BEEF-vdW + harmonic transition-state theory on rescaled rev-vdW-DF2 geometries and vibrations gives inward migration of oxygen at the Ni/Si-terminated (111) surface of NiSi (axes b < a < c, the most weakly bound atom of an adsorbed layer of 5.2 O atoms/nm² (4 per cell), with the others left on the surface, from its most stable site on the surface to that up to 2.15 Å deep) (remark: not checked against measurements; the layer reconstructs the surface, and other reconstructions may be lower; rough, as the saddle is mainly a motion of other atoms; the saddle leads to a state with a displaced host atom) a log10 of the rate constant in s⁻¹ (200 °C) of -9.5, a log10 of the rate constant in s⁻¹ (300 °C) of -5.5 and a log10 of the rate constant in s⁻¹ (400 °C) of -2.7.